Calculated properties

| crystal | system | method | remark | result |
|---|---|---|---|---|
| gas-phase reaction Al(Me-amd)3 + H2O → Al(OH)(Me-amd)2 + HMe-amd | Me-amd: N,N'-dimethylacetamidinato | transition-state theory on ωB97M(2)//PBE0-D3(BJ) | not checked against measurements; the saddle lies below the separated products; the reactants first form a complex; the barrier from the reactants' complex may be much higher | log10 of the pseudo-first-order rate constant in s⁻¹ at 100 Pa of co-reactant and 200 °C 3.2; log10 of the pseudo-first-order rate constant in s⁻¹ at 100 Pa of co-reactant and 300 °C 2.9; log10 of the pseudo-first-order rate constant in s⁻¹ at 100 Pa of co-reactant and 400 °C 2.7 |
| gas-phase reaction Sn(Me-amd)2 + H2O → Sn(OH)(Me-amd) + HMe-amd | Me-amd: N,N'-dimethylacetamidinato | transition-state theory on CCSD(T)//PBE0-D3(BJ) | not checked against measurements; the saddle lies below the separated products; the reactants first form a complex; the barrier from the reactants' complex may be much higher | log10 of the pseudo-first-order rate constant in s⁻¹ at 100 Pa of co-reactant and 400 °C 2.9 |